First-principles data

According to r²SCAN, Ga2TaNbO8 (P2) has a lowest optical phonon at the zone centre (negative if imaginary) of 127.5 cm⁻¹, a mean electronic relative permittivity of 4.822 and a long-wavelength refractive index (mean over directions) of 2.196. According to PBEsol+D3, BeCdSn2P4 (I-4) (remark: doubtful: it includes the strain energy of another functional's geometry) has a formation energy of -0.2 eV per atom. According to EV93, CsCu2BiCl6 (R-3) (-2% [0001] uniaxial strain) has a theoretical smallest direct gap of 2.162 eV. At the PET-OMat-S (machine-learned potential) level, CdZn5Se6 (P-4m2) shows a volume of 25 Å³ per atom. At the PET-OMAD-S (machine-learned potential) level, PdAlTe4 (C2/m) (ε_biax = -1.6% in the (001) plane) shows a lowest optical phonon at the zone centre (negative if imaginary) of 52.86 cm⁻¹. According to r2SCAN+rVV10, Mn3Ni (Pm-3m) (remark: doubtful) has a formation energy of 0.4 eV per atom. According to r²SCAN, Pt2CuAl (P4/mmm) has a bulk modulus of 220 GPa. According to r²SCAN, Pd2Al (I4/mmm) has a density of 9.260 g/cm³, a mean distance to the nearest neighbour of 2.560 Å, a lattice constant a of 2.931 Å, a lattice constant c of 10.02 Å and a mean distance from the Pd site to its 13 nearest neighbours of 2.807 Å. When Pd2Al (Pnma) is measured, the density is 9.339 g/cm³ (X-ray). According to CAM-B3LYP, BaSrAg2Sb2 (P-3m1) has a theoretical band gap of 2.8 eV. According to PET-OMat-S (machine-learned potential), Pd4Au3Al (I4/mmm) (remark: without LO-TO splitting) has a highest zone-center phonon frequency of 213 cm⁻¹. According to r²SCAN, ZnHfF6 (R-3) has a density of 5.127 g/cm³, a mean distance to the nearest neighbour of 2.005 Å, a lattice constant a of 5.357 Å, a lattice constant c of 13.99 Å and a mean distance from the Hf site to its 6 nearest neighbours of 2.003 Å. At the r²SCAN level, Sn2C3Si3 (Cmm2) shows a formation energy of 0.7 eV per atom. According to GGA-PBEsol, SrNiGaGe2 (I4mm) (same cell size and shape as SrNiSnGe2) has a resistivity from phonons at 300 K (in the basal plane) of 26.03 μΩ cm, a resistivity from phonons at 300 K (along c) of 18.88 μΩ cm, an electron-phonon coupling constant λ of 0.327 and an electrons' mean free path at 300 K of 9.428 nm. According to DFT-LDA, ZrW2SSe5 (P3m1) (remark: doubtful: it includes the strain energy of another functional's geometry) has a formation energy of -0.7 eV per atom. At the GGA-PBEsol level, Ta2CrRu (Fm-3m) (remark: without LO-TO splitting) shows a highest zone-center phonon frequency of 272 cm⁻¹. At the DFT-LDA level, ZnNbF6 (P312) (at 15 GPa) shows a density of states within about 0.2 eV of the Fermi level of 1.120 states/eV per atom.